According to LAK on r2SCAN geometries, an In atom (neighbours O at 2.08, 2.13, 2.15, 2.17 and 2.32 Å; nearest metal Ga at 3.02 Å; 3.09 Å from the defect) at an O vacancy (charge +1; the missing O was bonded to 2 In and 2 Zn; nearest metals In at 1.7 Å, Zn at 2.0 Å, Zn at 2.3 Å, Ga at 3.0 Å and In at 3.1 Å) in amorphous oxide with a metal composition of In:Ga:Zn = 1:1:4 (remark: a learned potential made the glass; this form is never the stable one in HSE06) has a s contribution to the local spin moment in the PAW sphere of 0.001 electrons, a p spin population ρ_p inside the atom's PAW sphere of -0.001 electrons and a d-orbital spin population in the atom's PAW sphere of 0.000 electrons.
At the rev-vdW-DF2 level, layer of O adatoms on the Si-terminated (111) surface of NiSi2 (lateral cell area: 1.15 nm²) (remark: lies above a mixture of thinner and denser layers in rev-vdW-DF2) shows a φ (coverage 2.6 nm⁻²) of 5.40 eV and an average Bader charge per adsorbate at a coverage of 2.6 nm⁻² of -1.43 e.
According to binary-encounter-Bethe (BEB) theory on Hartree-Fock orbitals with an ωB97M-V threshold, gaseous TeMe(vinyl) (name: methyl(vinyl)tellurium) (remark: not checked against measurements) has an electron-impact TICS at 50 eV of 12.8 Å², an electron-impact TICS at 70 eV of 13.0 Å², an electron-impact TICS at 100 eV of 12.3 Å², an electron-impact TICS at 200 eV of 9.27 Å², an electron-impact TICS at 500 eV of 5.24 Å² and an electron-impact TICS at 1000 eV of 3.13 Å².
At the r2SCAN+rVV10 level, an inhibitor layer of (dimethylamino)trimethylsilane (bound by SiMe3(NMe2) + H* → SiC3H9* + C2H7N) on (0001)-oriented hexagonal La2O3 with a hydroxyl-terminated surface carrying 10.0 OH sites per nm² (in-plane cell area 1.20 nm², areal density of 0.8 molecules/nm²) (remark: the slab has a lower form; this layer may not form) shows a θ_vdW of 0.27, a largest opening diameter of 6.5 Å and a mean molecular height above the surface, measured to the topmost atom of 3.5 Å.
At the rev-vdW-DF2 level, Al in place of one Ti atom 2.2 Å below the TiN(100) surface shows a signed vertical distance of Al above the clean slab's top atoms of -2.19 Å, a deviation of the aluminum atom from the regular lattice position of 0.01 Å, an Al–N nearest-neighbour distance of 2.02 Å, a Bader charge of the aluminum atom of 2.41 e and a maximum displacement of the host atoms of 0.12 Å.
According to r2SCAN on HSE06 geometries, a carbon–oxygen defect pair (C_{i}–O_{i}) in 4H-carborundum (4H polytype, charge -1, spin 1/2, about Cs symmetry, nucleus: C with 1 C at 1.41 Å and 2 Si at 1.76 to 1.82 Å, part of the defect and with the most spin) has an atomic spin population (Voronoi partitioning) of 0.577 electrons.
According to harmonic transition-state theory on optB88-vdW//rev-vdW-DF2, the reaction Ir(acac)2* + H* → Ir(acac)* + Hacac* on Ir(111) (Hacac: acetylacetone (enol), acac: acetylacetonate) (remark: the same calculation in rev-vdW-DF2 missed its lab check on barriers; the saddle is only one stage's, and another may be higher; the barrier may be too low, as DFT didn't follow the whole path; DFT didn't follow the whole path) has a log₁₀(k_1/s⁻¹), forward step, per site with θ = 1 for each adsorbed reactant, T = 200 °C of 1.1, a log₁₀(k_1/s⁻¹), forward step, per site with θ = 1 for each adsorbed reactant, T = 300 °C of 3.2, a log₁₀(k_1/s⁻¹), forward step, per site with θ = 1 for each adsorbed reactant, T = 400 °C of 4.6 and a log10 of the backward rate constant in site⁻¹ s⁻¹ at 300 °C and unit coverages of 4.9.
According to r2SCAN+rVV10, atomic Cl adsorbed on α-cristobalite SiO2(101) with 2.4 OSiMe3 and 2.4 OH per nm² (0.61 adsorbates per nm²) (remark: not checked against measurements; one of several forms of this termination; at best metastable, as a reacted form is lower in r2SCAN+rVV10) has a ΔE_ads (negative means binding) of -0.64 eV and an adsorption energy per half Cl2 molecule consumed, free Cl2 as reference of 0.67 eV.
At the r2SCAN+rVV10//rev-vdW-DF2 level, the reaction Mo(C6H6)* + O* → Mo(cyclo[CCHCHCHCHCH])* + OH* on Mo(110) (remark: this method puts whole depositions too far uphill) shows a reaction energy relative to isolated adsorbed species, without coadsorbate interactions of 0.72 eV.
At the r²SCAN level, Cu_Ti substitutional defect in amorphous TiN (averaged over sites) (remark: not checked against measurements; a learned potential made the glass) shows a site-substitution energy against elemental bulk Cu and Ti of 3.19 eV.
At the binary-encounter-Bethe (BEB) theory on Hartree-Fock orbitals with an ωB97M-V threshold level, gaseous Ru(C6H6)(chd) (name: (benzene)(1,3-cyclohexadiene)ruthenium) (remark: not checked against measurements; Hartree-Fock's electronic state may differ from DFT's) shows an electron-impact TICS at 50 eV of 31.5 Å², an electron-impact TICS at 70 eV of 33.2 Å², an electron-impact TICS at 100 eV of 32.3 Å², an electron-impact TICS at 200 eV of 25.6 Å², an electron-impact TICS at 500 eV of 15.1 Å² and an electron-impact TICS at 1000 eV of 9.15 Å².
According to binary-encounter-Bethe (BEB) theory on Hartree-Fock orbitals with an ωB97M-V threshold, gaseous C2F5I (name: pentafluoroiodoethane) (remark: not checked against measurements) has an electron-impact TICS at 100 eV of 11.5 Å², an electron-impact TICS at 200 eV of 10.0 Å², an electron-impact TICS at 500 eV of 6.43 Å² and an electron-impact TICS at 1000 eV of 4.05 Å².